Calculated properties

We ran vdW-DF3-opt1 on argentous fluoride (P6$_3$/mmc, no. 194) and found that its density of states within about 0.2 eV of the Fermi energy is 0.414 states/eV per atom and its mean Fermi velocity ⟨v$_F$⟩ is 1.296 10⁵ m/s. We ran DFT-HSE06 on the (001) surface of Rb2CdF4 (I4/mmm) (13.8 Å film) and found that its theoretical electronic band gap is 5.84 eV.